We ran r2SCAN on r2SCAN+rVV10 geometries on a surface N atom (bonded to 2 Si, and to Zn of the adsorbate; 0.2 Å below the adsorbate-free surface's top heavy atom; N-Si 1.69 to 1.73 Å, N-adsorbate Zn 1.95 Å) beside reacted ZnEt2 (split into C2H5Zn (on N and Si) and C2H5 (on Si)) on beta-Si3N4 (0001) (clean surface) (coverage 0.67 per nm²) (remark: the surface is metastable, as it has a lower form; other products may be lower) and found that its ground-state QTAIM charge of N is -2.08 e and its QTAIM charge of N in the presence of the core hole, including the hole's charge is -1.60 e.